{"formula": "HfSeTe", "sg": "#156", "case": "neutral oxygen at an interstitial site, 27-atom cell, from the pure elements", "xc": "PBE+D3(BJ)", "remark": "doubtful", "E_form [eV]": -1.92}
{"formula": "Sb4S3Te3", "sg": "#1", "case": "hafnium replacing antimony (site 2 of 4), 1 in 12", "xc": "GGA-PBEsol", "substitution energy [eV]": -2.53}